Compound & Case & Functional & Remark & Stable charge with the Fermi level at the VBM of 4H-SiC [e] & Stable charge with the Fermi level at the CBM of 4H-SiC [e] \\
\hline
Si-site C near the boundary between SiO$_2$ and polar-face 4H-SiC & 0.8 Å into the 4H-SiC from interface 1, the Si face, (0001), of 4H-SiC against SiO2, at a site bonded to 3 C + 1 O & HSE06 & one site in one model; shallow levels aren't counted; includes a wider rearrangement of the stack & 2 & -2 \\